Computed values

Q: What does DFT-r2SCAN give for a Ga atom (bonded to 5 O; 2.86 Å from the defect) at an O vacancy holding two H (charge 0; as two H on metals; the missing O was bonded to 1 In, 1 Ga and 1 Zn; nearest metals Zn at 2.1 Å, Ga at 2.2 Å, In at 2.6 Å, Ga at 2.8 Å and Zn at 3.1 Å) in amorphous In-Ga-Zn oxide (In:Ga:Zn = 1:4:1) (remark: not checked against measurements; a learned potential made the glass; with the core hole its sign may differ)?
A: The initial-state Ga 1s binding energy relative to the average for gallium in the defect-free film is 0.13 eV and the initial-state contribution to the Ga 1s binding energy shift, referenced to the same atom with no defect present is 0.20 eV.

Q: What does DFT-r2SCAN give for a Ga atom (bonded to 4 O; 3.77 Å from the defect) at interstitial H (charge -1; as H on metal; nearest metals Ga at 1.6 Å, Zn at 1.7 Å, Zn at 2.7 Å, Ga at 2.7 Å and Ga at 3.2 Å) in amorphous oxide of Ga and Zn in the atomic ratio 1:1 (remark: not checked against measurements; a learned potential made the glass; usually not the lowest form at this charge; includes a lasting rearrangement of the glass; without the cell's charged background, about 0.2 eV higher per unit of positive charge; with the core hole its sign may differ)?
A: The initial-state Ga 1s binding energy relative to the average for gallium in the defect-free film is 0.16 eV and the initial-state contribution to the Ga 1s binding energy shift, referenced to the same atom with no defect present is 0.10 eV.

Q: What does DFT-r2SCAN give for a Ga atom (bonded to 5 O; 3.98 Å from the defect) at an O vacancy (charge +2; the missing O was bonded to 2 Ga and 1 Zn; nearest metals Zn at 2.2 Å, Ga at 2.4 Å, Ga at 2.9 Å, Zn at 3.3 Å and Ga at 3.3 Å) in amorphous oxide of Ga and Zn in the atomic ratio 5:1 (remark: not checked against measurements; a learned potential made the glass; includes a lasting rearrangement of the glass; without the cell's charged background, about 0.2 eV higher per unit of positive charge; with the core hole its sign may differ)?
A: The initial-state Ga 1s binding energy relative to the average for gallium in the defect-free film is 0.08 eV and the initial-state contribution to the Ga 1s binding energy shift, referenced to the same atom with no defect present is -0.08 eV.

Q: What does DFT-r2SCAN give for a Ga atom (bonded to 5 O; 2.93 Å from the defect) at interstitial H (charge -1; as H on metal; nearest metals Ga at 1.6 Å, Ga at 1.8 Å, Ga at 2.8 Å, Ga at 2.9 Å and Ga at 3.0 Å) in amorphous-phase Ga2O3 (remark: not checked against measurements; a learned potential made the glass; usually not the lowest form at this charge; without the cell's charged background, about 0.2 eV higher per unit of positive charge; with the core hole its sign may differ)?
A: The initial-state Ga 1s binding energy relative to the average for gallium in the defect-free film is -0.01 eV and the initial-state contribution to the Ga 1s binding energy shift, referenced to the same atom with no defect present is -0.19 eV.